amorphous InGaZnO4 (cooled at 270 K/ps), In atom (bonded to 5 O; to 6 O without the defect; 3.53 Å from the defect) at interstitial H (charge -1; as a hydroxyl; nearest metals Zn at 2.6 Å, Zn at 2.7 Å, Zn at 2.8 Å, In at 2.9 Å and In at 3.3 Å) by r2SCAN meta-GGA (remark: not checked against measurements; a learned potential made the glass; metals trap two of the electrons, and in HSE06 such forms are almost never as stable as charge +1; includes a lasting rearrangement of the glass; without the cell's charged background, about 0.2 eV higher per unit of positive charge; with the core hole its sign may differ) => initial-state In 1s binding-energy shift (relative to its element's mean in the defect-free film) 0.28 eV, initial-state In 1s binding-energy shift (relative to the same atom without the defect) 0.09 eV